Computed values

We ran HSE06-D3(BJ)//r²SCAN+rVV10 on the reaction O-H* + Ru(acac)2(CO)2 → O-Ru(acac)(CO)2* + Hacac (Ru(acac)2(CO)2 = bis(acetylacetonato)dicarbonylruthenium) on OH-terminated amorphous SiO2 (4.1 OH nm⁻²) (1.45 nm² periodic slab model) (remark: r2SCAN+rVV10 missed its lab check on barriers; an approximate top, which may be no true saddle; crowded by its periodic images; one patch of a glass that a learned potential made; the saddle may be that of another motion; the slab has a lower form) and found that its transition-state energy relative to the adsorbed state is 0.98 eV and its energy of the transition state with respect to the separated reactants is -0.40 eV.

When an In atom (with a share of the trapped electrons; neighbours O at 2.07, 2.17 and 2.43 Å; nearest metal Zn at 2.87 Å; 2.94 Å from the defect) at an O vacancy holding one H (charge -1; as H on metal; the missing O was bonded to 1 In, 1 Ga and 2 Zn; nearest metals Ga at 1.9 Å, Zn at 2.4 Å, Zn at 2.5 Å, In at 2.9 Å and Ga at 3.4 Å) in amorphous InGaZnO4 (cooled at 270 K/ps) is calculated with DFT (r2SCAN) (remark: a learned potential made the glass; it may ionize in a larger cell; metals trap two of the electrons, and in HSE06 such forms are almost never as stable as charge +1), the defect-induced increase in the s-electron population of the atom's sphere is 0.26.

We ran hybrid DFT (HSE06) on substitutional C adjacent to the vacancy (CSi–VSi) in diamond cubic Si (space group Fd-3m) (charge +1, spin 1/2, about C3v symmetry, nucleus: Si with 4 Si at 2.35 to 2.38 Å, 3.4 Å from the atom with the most spin, mean of 3 alike) (remark: sensitive to the k-mesh; the isotropic part lacks core polarization) and found that its ²⁹Si principal hyperfine coupling constant (smallest in magnitude) is -25.3 MHz, its ²⁹Si principal hyperfine coupling constant (intermediate in magnitude) is -26.0 MHz and its ²⁹Si HF tensor principal value A_ii (largest in magnitude) is -46.7 MHz.